With derived from r²SCAN and from the RPA on the volume (on r²SCAN's orbitals), we obtain for RbSbF6 (No. 148) a contraction due to the RPA correction of 1.4 %.
Calculations on ZnCu2GeTeS3 (No. 8) with derived from r²SCAN and from the RPA on the volume (on r²SCAN's orbitals) yield a contraction due to the RPA correction of -0.5 %.
Calculations on Ca3SbN (No. 221) with derived from r²SCAN and from the RPA on the volume (on r²SCAN's orbitals) yield a contraction due to the RPA correction of 0.2 %.